Simulation summary

compound; space group; system; method; remark; result
NiCl2(10-14); -; reaction Ni(PF3)* + PF3(g) → Ni(PF3)2* at a top Ni atom (originally bonded to 5 Cl), 1.44 nm² cell; RPBE//r2SCAN+rVV10; "not checked against measurements; another spin state is close in energy"; ΔE_uptake of the ligand 1.05 eV
Mo5As4; I4/m, No. 87; after r2SCAN structural relaxation; LAK + Boltzmann transport with a constant mean free path; "the same calculation in r2SCAN missed its lab check; a component's sign depends on the scattering that is assumed; so anisotropic that a polycrystal's value can lie far from the mean"; "ordinary low-field Hall coefficient R_H for B ∥ a at 295 K (negative for electrons) -3.03 ×10⁻¹⁰ m³/C; normal Hall coefficient at 295 K in a weak magnetic field parallel to c (negative for n-type conduction) 5.39 ×10⁻¹⁰ m³/C; ordinary ⟨R_H⟩ (295 K, B → 0, orientation average) -0.219 ×10⁻¹⁰ m³/C"
3C-SiC (space group F-43m) doped with 1.5×10²¹ cm⁻³ As occupying 3.12% of the C sites; -; periodic dopants in the neutral charge state, lattice vectors of the r2SCAN-relaxed undoped host, spin-orbit effects omitted; r²SCAN; not checked against measurements; Fermi level position above the CBM (pristine host, same electron density, compensating jellium) 0.644 eV
bare Ir(111); -; "surface Ir atom (bonded to 9 Ir, and to Ru of the adsorbate; level with the adsorbate-free surface's top heavy atom) beside intact adsorbed RuCp2, coverage 0.98 per nm²"; RPBE ΔSCF on r2SCAN+rVV10 geometries; "its lab check passed, but had no case like this; partly dissociated, with a bond stretched by over 18%; at best metastable, as a reacted form is lower"; "binding energy E_b of the iridium 4f7/2 level with respect to the Fermi energy after calibration to one experimental line 60.41 eV; Ir 4f7/2 relative binding energy (substrate line set to zero) -0.40 eV"
reaction Ru(tmm)(CO)3* → Ru(tmm)(CO)2* + CO* on Ru/Si-terminated CsCl-type RuSi(110); -; tmm: trimethylenemethane; RPBE//rev-vdW-DF2; "the saddle is mainly another motion than the bond's breaking; the reactant is unbound in this method, so this means little"; transition-state energy relative to the adsorbed reactant 1.40 eV
InGaZnO4 in a low-density amorphous state at 5.53 g/cm³; -; "O atom (bonded to 1 In, 2 Ga and 1 Zn; 3.75 Å from the defect) at an O vacancy holding one H (charge -1; as H on metal; the missing O was bonded to 2 In and 1 Zn; nearest metals In at 2.0 Å, In at 2.1 Å, Zn at 2.7 Å, Zn at 3.5 Å and In at 3.6 Å)"; r²SCAN; "such values missed their lab check; a learned potential made the glass; it may ionize in a larger cell; metals trap two of the electrons, and in HSE06 such forms are almost never as stable as charge +1"; "C_Q(¹⁷O) 4.70 MHz; quadrupolar asymmetry parameter η_Q 0.33"
R-stacked bilayer WSe2 halfway between the AbA BcB and AbA CaC stackings; -; at 0.5 GPa vertical pressure, sites listed from the bottom up, capitals for anions; LDA; not checked against measurements; "generalized stacking fault energy (enthalpy) relative to AbA BcB 22.56 meV per unit cell; van der Waals gap (distance between facing atomic planes) 3.152 Å"
niobium disilicide; P6222, No. 180; unsupported (0001) film with a thickness of 0.22 nm, made, 1-atom-thick layer; RPBE on rescaled r2SCAN geometries; this method missed its lab check on elements' work functions; work function 4.72 eV
CoHCl adsorbed on the Co(0001) surface; -; -; optB88-vdW//rev-vdW-DF2; the same calculation in rev-vdW-DF2 missed its lab check; formation energy using bulk cobalt and the gas-phase HCl molecule as references -0.91 eV
Si(100)-(2×1)-H phase with all dimers doubly occupied as H–Si–Si–H; -; band of the symmetric C-H stretch of CH3 bonded to Si (3 modes per cell) at the reacting site after the step Si-H* + SiMe3(NMe2) → Si-SiMe3* + HNMe2, cell covering 1.2 square nanometres; PBEsol; "not checked against measurements; the product may have lower forms; rough, from few k-points"; I_IR per cell (in-plane, x + y) 6.9 km/mol
AlH3Cl adsorbed on Al/Ir-terminated IrAl(110); -; -; r2SCAN+rVV10//rev-vdW-DF2; "the same calculation in rev-vdW-DF2 missed its lab check; a bond is so stretched that an adsorbate may be little more than its pieces"; formation energy, ΔE_form, using solid Al, HCl gas and H2 gas as references -4.26 eV
[Bi(C3H4N2)(OH)(H2O)4]2+ in water; -; "pentagonal pyramidal, singlet, ligand bound by 1 ring N, protonated at ring N; ligand, in any protonation state: pyrazole"; B3LYP-D4/C-PCM with no outer waters; -; highest harmonic vibrational frequency 3821 cm-1